Computed values

At the a collision-limit estimate on CCSD(T)//PBE0-D3(BJ) level, the gas-phase reaction Rh(EtCp)(C2H4)2 → Rh(EtCp)(C2H4) + C2H4 (remark: not checked against measurements) shows a log10 of an upper bound on the high-pressure rate constant in s⁻¹ at 200 °C of 0.1, a log10 of an upper bound on the high-pressure rate constant in s⁻¹ at 300 °C of 3.3 and a log10 of an upper bound on the high-pressure rate constant in s⁻¹ at 400 °C of 5.6.

At the HISS level, substitutional silicon next to substitutional nitrogen in Ge (total magnetic moment 1 μB for q = 0 and 0 μB for q = -1) (remark: this method missed its lab check) shows an acceptor level (0/−1) above E_v of 0.53 eV and an acceptor level (0/−1) below E_c of 0.54 eV.

According to harmonic transition-state theory on r2SCAN+rVV10//rev-vdW-DF2, CH3C(O)CHC(CH2)O_ad → CH3C(O)CHCCH2_ad + O_ad on PtSi (011) (Si-terminated, axes b < a < c) (remark: the same calculation in rev-vdW-DF2 missed its lab check on barriers) has a log10 of the rate constant of the forward reaction in s⁻¹ at 200 °C of -0.6, a log10 of the rate constant of the forward reaction in s⁻¹ at 300 °C of 2.0 and a log10 of the rate constant of the forward reaction in s⁻¹ at 400 °C of 3.7.

According to DD-RSH-CAM, interstitial Ru in zinc-blende GaAs in F-43m (remark: a lower state may be missing; a charge may not be stable; this method missed its lab check) has a highest stable charge state of 2 e.

At the r²SCAN level, a hafnium-site vacancy next to tungsten replacing hafnium in ZrHfO4 in Pc, No. 7 (atomically ordered alloy, global-minimum geometry for each charge state q) (remark: not checked against measurements) shows a triple acceptor level (−2/−3) above E_v of 3.13 eV, a pressure derivative of the (-2/-3) level position above the valence-band maximum of 13 meV/GPa and a ∂(E_CBM − ε(-2/-3))/∂P of 0 meV/GPa.

According to RPBE + harmonic transition-state theory on rescaled rev-vdW-DF2 geometries and vibrations, outward diffusion of N at the Ni/Si-terminated NiSi(111) surface (axes b < a < c, 1.3 N atoms/nm², from its most stable site 2.15 to 4.3 Å deep to that up to 2.15 Å deep) (remark: not checked against measurements; a whole plane shifted sideways, so it may depend on the slab's size) has a log10 of the rate coefficient in 1/s at 200 °C of 4.3, a log10 of the rate coefficient in 1/s at 300 °C of 5.8 and a log10 of the rate coefficient in 1/s at 400 °C of 6.9.

At the r²SCAN level, gold replacing aluminum in AlN (in the q = -2 charge state) (remark: rough, as an atom is too loosely held to be harmonic) shows an on-site spring constant k_min of gold in the most compliant direction of 3.5 eV/Å², a middle eigenvalue of the on-site force-constant matrix of Au of 3.5 eV/Å² and an on-site spring constant k_max of gold in the direction of greatest stiffness of 8.3 eV/Å².

At the ωB97M-V//ωB97X-D3(BJ) level, the gas-phase dissociation MoCpMe(CO)3⁺ → MoMe(CO)3 + Cp⁺ (remark: not checked against measurements) shows a dissociation energy D_0 of 5.33 eV.

According to r²SCAN, an O atom (bonded to 2 Ga and 1 Zn; to 2 Ga and 2 Zn without the defect; 2.54 Å from the defect) at interstitial H (charge -1; as H on metal; nearest metals Ga at 1.6 Å, Ga at 2.4 Å, Zn at 2.4 Å, Ga at 2.8 Å and Zn at 2.9 Å) in In-Ga-Zn oxide (amorphous, 1:3:2 metal atomic ratio) (remark: not checked against measurements; a learned potential made the glass; usually not the lowest form at this charge; includes a lasting rearrangement of the glass; without the cell's charged background, about 0.2 eV higher per unit of positive charge; with the core hole its sign may differ) has an O 1s XPS binding energy shift (initial-state approximation) referenced to the mean of all O sites in the defect-free film of -0.18 eV and an initial-state O 1s core-level binding energy shift relative to the same atom in the defect-free structure of -0.24 eV.

According to B3LYP-D4/C-PCM, solution-phase Si(SiH3)(CH3)(OH)-H (in H2O) (prior to attack on the bond marked by the dash) has a length of the Si–H bond to the leaving group of 1.492 Å.

According to B2GP-PLYP-D3(BJ)//ωB97X-D3(BJ), the loss of F⁻ from AsFBr on gas-phase electron attachment to leave neutral AsBr (remark: not checked against measurements) has a thermochemical threshold at 0 K of 0.92 eV.

According to r2SCAN+rVV10, SiH3(NiPr2) on fluorinated monoclinic HfO2(-111) with 18.3 F/nm² (adsorbed without dissociation, 0.76/nm²) (remark: the surface is metastable, as it has a lower form; a bond of the surface opens) has a Bader charge on the adsorbate (net, positive for electron loss) of 0.16 e and an E_vac(after adsorption) − E_vac(before adsorption) of -0.71 eV.